MgO, Hf replacing Mg (Hf_Mg), ground-state structure at each charge state q by HSE (remark: the supercell may bias an open shell's anisotropy; a charge isn't stable at this strain; not checked against measurements) → transition level above the valence band top at +2% biaxial strain in the (001) plane in the most favourable orientation (+1/0) 6.340 eV
Si, Sn on a lattice site paired with an interstitial N atom (Sn_Si–N_i), ground-state structure at each charge state q by HSE (remark: a charge isn't stable at this strain) → transition level above the valence band top at +2% biaxial strain in the (001) plane in the most favourable orientation (0/-1) 0.900 eV